{"formula": "Rh1 Ta5", "sg": "P4/mmm, tetragonal", "case": "Ta-site Sn (site 2 of 3), sublattice concentration 1/20", "xc": "r2SCAN+rVV10", "substitution energy [eV]": -0.15}
{"formula": "La2Rh3CuGa4", "sg": "P-4m2", "case": "Sn substituting for Ga (site 2 of 3), 1 in 16", "xc": "PET-OMAD-S (machine-learned potential)", "substitution energy [eV]": 0.11}
{"formula": "zero-dimensional perovskite tetracesium lead hexabromide", "case": "Pb-site Au, sublattice concentration 1/4", "xc": "r2SCAN+rVV10", "remark": "doubtful: it includes the strain energy of another functional's geometry", "substitution energy [eV]": 3.21}
{"formula": "La3YO6", "sg": "R-3", "case": "N substituting for O (site 1 of 2), 1 in 24", "xc": "GGA-PBEsol", "substitution energy [eV]": 5.62}
{"formula": "beta-indium monoselenide", "sg": "P6₃/mmc, hexagonal", "case": "In-site Si, sublattice concentration 1/16", "xc": "rVV10", "remark": "doubtful", "substitution energy [eV]": 1.36}
{"formula": "ordered InTe₀.₅Se₀.₂₅S₀.₂₅", "sg": "R3m, rhombohedral", "case": "Te-site Sb (site 1 of 2), sublattice concentration 1/8", "xc": "r2SCAN+D3(BJ)", "substitution energy [eV]": 1.51}
{"formula": "Al5 Nb1 Ti1 W1", "sg": "P4/mmm, tetragonal", "case": "W-site Re, sublattice concentration 1/4", "xc": "r²SCAN", "substitution energy [eV]": 0.11}
{"formula": "Ca1 Cd2 Cs2 Te4", "sg": "P1̄, triclinic", "case": "Cs-site Rb, sublattice concentration 1/8", "xc": "r2SCAN+rVV10+SOC", "remark": "doubtful: it includes the strain energy of another functional's geometry", "substitution energy [eV]": 0.19}
{"formula": "Cu3 Sn1", "sg": "P6₃/mmc, hexagonal", "case": "Cu-site Ru, sublattice concentration 1/18", "xc": "GGA-PBEsol", "remark": "doubtful", "substitution energy [eV]": 0.47}
{"formula": "Au1 Ba1 Ge2 Pd1", "sg": "Cmme, orthorhombic", "case": "Ba-site Sr, sublattice concentration 1/6", "xc": "PET-OMat-S (machine-learned potential)", "substitution energy [eV]": -0.09}
{"formula": "Ag4 Rb2 S3", "sg": "C2/m, monoclinic", "case": "S-site As (site 2 of 3), sublattice concentration 1/12", "xc": "r²SCAN", "substitution energy [eV]": 1.76}
{"formula": "Al7 Au1", "sg": "Fm3̄m, cubic", "case": "Al-site In (next to 12 Al), sublattice concentration 1/56", "xc": "r²SCAN", "substitution energy [eV]": 0.99}
{"formula": "Sb₂Se₃ (antimony selenide)", "sg": "P2₁/m, monoclinic", "case": "Se-site P (site 3 of 3), sublattice concentration 1/24", "xc": "rSCAN", "remark": "doubtful: it includes the strain energy of another functional's geometry", "substitution energy [eV]": 1.21}
{"formula": "ordered BeSn₀.₅Si₀.₅As₂", "sg": "I4̄, tetragonal", "case": "Be-site Cu (site 2 of 2), sublattice concentration 1/10", "xc": "SevenNet-l3i5 (machine-learned potential)", "substitution energy [eV]": 0.81}
{"formula": "Pt1 Te1", "sg": "R3̄m, rhombohedral", "case": "Pt-site P, sublattice concentration 1/14", "xc": "optB88-vdW", "remark": "doubtful: it includes the strain energy of another functional's geometry", "substitution energy [eV]": 0.79}
{"formula": "Mn1 Se4 Y2", "sg": "I4₁/amd, tetragonal", "case": "Mn-site Fe, sublattice concentration 1/4", "xc": "HSE", "remark": "doubtful: it includes the strain energy of another functional's geometry", "substitution energy [eV]": 0.92}
{"formula": "YB₄ (yttrium tetraboride)", "sg": "P4/mbm, tetragonal", "case": "B-site N (site 1 of 3), sublattice concentration 1/32", "xc": "MACE-MPA-0 (machine-learned potential)", "substitution energy [eV]": 2.10}
{"formula": "Sc7 Te1", "sg": "Cmcm, orthorhombic", "case": "Te-site S, sublattice concentration 1/4", "xc": "GGA-PBEsol", "remark": "doubtful: it relaxed to a cell whose proportions differ from the given one's by over 8%", "substitution energy [eV]": -0.97}
{"formula": "Al1 Ti7", "sg": "Fm3̄m, cubic", "case": "Al-site Si, sublattice concentration 1/4", "xc": "r2SCAN+D3(BJ)-ATM", "substitution energy [eV]": -0.76}
{"formula": "Ag2 Sr5 Zn1", "sg": "Fmmm, orthorhombic", "case": "Sr-site K (9-fold site), sublattice concentration 1/20", "xc": "GGA-PBEsol", "substitution energy [eV]": 0.69}
{"formula": "Br6 La1 Rb1 Tl2", "sg": "R3, rhombohedral", "case": "Rb-site Sr, sublattice concentration 1/4", "xc": "GGA-PBEsol", "substitution energy [eV]": 0.69}
{"formula": "Li₂CuO₂ (lithium cuprate)", "sg": "C2/m, monoclinic", "case": "O-site S, sublattice concentration 1/12", "xc": "GGA-PBEsol", "substitution energy [eV]": 2.44}
{"formula": "Cd2 Mg1 S3", "sg": "P3m1, trigonal", "case": "S-site N (site 1 of 6), sublattice concentration 1/18", "xc": "r²SCAN", "substitution energy [eV]": 4.13}
{"formula": "B2 Ga1 P3", "sg": "Cm, monoclinic", "case": "P-site Sn (site 2 of 6), sublattice concentration 1/12", "xc": "DFT-LDA", "remark": "doubtful: it includes the strain energy of another functional's geometry", "substitution energy [eV]": 2.17}
{"formula": "C2 Si1 V3", "sg": "P6₃/mmc, hexagonal", "case": "Si-site As, sublattice concentration 1/8", "xc": "GGA-PBEsol", "substitution energy [eV]": 0.49}
{"formula": "stannite Cu₂ZnSiTe₄", "case": "Zn-site Se, sublattice concentration 1/4", "xc": "PET-OMat-S (machine-learned potential)", "substitution energy [eV]": 1.92}
{"formula": "wurtz-stannite Cu₂CdSiS₄", "case": "S-site Cl (site 1 of 3), sublattice concentration 1/16", "xc": "DFT-LDA", "remark": "doubtful: it includes the strain energy of another functional's geometry", "substitution energy [eV]": 1.71}
{"formula": "LaBiTe", "sg": "P4/nmm", "case": "Se substituting for Te, 1 in 8", "xc": "TM", "remark": "doubtful: it includes the strain energy of another functional's geometry", "substitution energy [eV]": -0.51}
{"formula": "Sc2ZrN3", "sg": "P-3m1", "case": "Mo substituting for Zr, 1 in 4", "xc": "GGA-PBEsol", "substitution energy [eV]": 3.05}
{"formula": "Ge4 Ir1", "sg": "P3₁21, trigonal", "case": "Ir-site Sn, sublattice concentration 1/6", "xc": "GGA-PBEsol", "substitution energy [eV]": 3.02}
{"formula": "Hf1 Si1 W1", "sg": "Pnma, orthorhombic", "case": "Hf-site Ru, sublattice concentration 1/8", "xc": "r²SCAN", "substitution energy [eV]": 2.33}
{"formula": "ordered Ge₁.₅Si₅.₅C", "sg": "P1, triclinic", "case": "C-site P (next to 4 Si), sublattice concentration 1/4", "xc": "DFT-LDA", "remark": "doubtful: it includes the strain energy of another functional's geometry", "substitution energy [eV]": -1.52}